DFT results

With CAM-B3LYP, we obtain for PbRuTeO₆ (P312) (P = 10 GPa) an average volume per atom of 13.2 Å3/atom.